r2SCAN meta-GGA predicts that In<sub>6</sub>La<sub>5</sub>Sr (space group Immm, orthorhombic) has a density of states within about 0.4 eV of the Fermi energy of 0.650 states/eV per atom. r2SCAN meta-GGA predicts that Sc4Zn6SiGe (space group Fmm2) has a heat of formation of -0.52 eV/atom. r²SCAN+D3(BJ) predicts that Bi<sub>Hf</sub> in HfS<sub>4</sub>V (space group P-3m1, trigonal) (1 out of 6) has a substitution energy of 5.97 eV. r2SCAN meta-GGA gives neutral N<sub>C</sub> (next to 6 Hf) in C<sub>2</sub>Hf<sub>3</sub>N<sub>3</sub>Zr<sub>2</sub> (space group Cm, monoclinic) (supercell of 30 atoms) a density of states within about 0.4 eV of the Fermi energy of 0.243 states/eV per atom. PET-MAD-S 1.6 (machine-learned potential) gives YSc5S6 (space group C2/m) a Voigt–Reuss–Hill shear modulus of 54.87 GPa, an E<sub>VRH</sub> of 139.1 GPa, a polycrystalline Poisson's ratio ν (Hill average) of 0.268, a longitudinal wave speed c<sub>L</sub> in a polycrystal of 6.722 km/s, a v<sub>t</sub> (polycrystal) of 3.787 km/s and a Debye temperature derived from elastic moduli of 476.0 K. r2SCAN meta-GGA predicts that a (1 0 0) slab of AsBaGaRh<sub>2</sub> (space group I4mm, tetragonal) (6.3 Å thick) has an E<sub>surf</sub> of 1.18 J m⁻². LDA (VWN) predicts that L12 Rh<sub>3</sub>Ta has a density of states within about 0.4 eV of the Fermi energy of 0.639 states/eV per atom. HSE06 hybrid DFT gives a (1 0 0) slab of cesium tetrafluoroantimonate (CsSbF<sub>4</sub>) (space group C2, monoclinic) (3.8 Å thick) a computed electronic band gap of 5.65 eV. mTASK gives a two-dimensional crystal of ordered Zr<sub>0.25</sub>Ti<sub>0.75</sub>Te<sub>2</sub> (space group R-3m, rhombohedral) (thickness 1 layer) (remark: doubtful) a workfunction of 4.55 eV. r²SCAN+rVV10 gives La<sub>3</sub>NiPd<sub>2</sub>Sn<sub>3</sub> (space group P-62m, hexagonal) a heat of formation of -0.91 eV/atom. BLYP gives a neutral F vacancy (4-fold site) in CsCOF3 (space group P21/c) (24-atom cell) a net μ<sub>spin</sub> per cell of 1.001 Bohr magnetons and a largest local spin magnetic moment μ<sub>spin</sub> of 0.308 Bohr magnetons. r2SCAN meta-GGA predicts that Sr substituting for Ba in BaSO4 (space group Pnma) (1 in 8) has a computed largest energy gap near the Fermi level of 6.995 eV and a computed energy gap between occupied and unoccupied states of 6.995 eV. TM gives Ga<sub>Ge</sub> (site 3 of 3) in Co<sub>7</sub>Ge<sub>3</sub>NiSi (space group Pm, monoclinic) (1 out of 6) (remark: doubtful: it includes the strain energy of another functional's geometry) a substitution energy of 0.25 eV. DFT (PBEsol) gives a neutral La interstitial in LaNi4Cu (space group P-6m2) (36-atom cell, from the pure elements) a formation enthalpy of 3.10 eV. r2SCAN meta-GGA gives the (100) surface of CaMgAg5 (space group I-4m2) (3.5 Å film) (remark: doubtful) a density of states within about 0.2 eV of the Fermi energy of 0.330 states/eV per atom. PET-OMAD-S (machine-learned potential) gives Al<sub>6</sub>Cu<sub>2</sub>RuW (space group Amm2, orthorhombic) an average volume per atom of 13.9 Å³ per atom. r²SCAN+rVV10 gives a (1 0 1) slab of CoNiPt<sub>4</sub> (space group P4/mmm, tetragonal) (10.5 Å thick) a net spin moment of 0.76 μB/atom. BLYP gives RuZr (space group Cmcm, orthorhombic) a density of states within about 0.4 eV of the Fermi energy of 0.665 states/eV per atom. HISS gives a (1 0 0) slab of BrK<sub>3</sub>O (space group P4/mbm, tetragonal) (14.5 Å thick) a computed minimum direct band gap of 1.996 eV. r2SCAN meta-GGA gives Ag<sub>4</sub>Pt<sub>5</sub> (space group I4/mmm, tetragonal) a cell parameter a of 8.563 angstrom, a lattice constant c of 3.920 angstrom, a crystallographic density D<sub>x</sub> of 16.26 g cm⁻³, a nearest-neighbor distance averaged over all atoms of 2.807 angstrom and a minimum nearest-neighbour distance of 2.806 angstrom. r2SCAN meta-GGA gives Ta<sub>Nb</sub> in scandium orthoniobate (ScNbO<sub>4</sub>) (space group Pnc2, orthorhombic) (1 out of 8) (remark: doubtful) a substitution energy of -0.68 eV. DFT (PBEsol) gives Li<sub>Ag</sub> in Ag<sub>2</sub>Au<sub>10</sub>Ca (space group P-1, triclinic) (1 out of 4) a substitution energy of -1.10 eV. HSE06 hybrid DFT predicts that Cd substituting for Sr in BaSr2AlO4F (space group I4/mcm) (1 in 8) has a substitution energy of 4.41 eV. rVV10 predicts that Bi<sub>2</sub>O<sub>4</sub>Sr (space group R-3m, rhombohedral) has an average electron effective mass of 2.65 mₑ.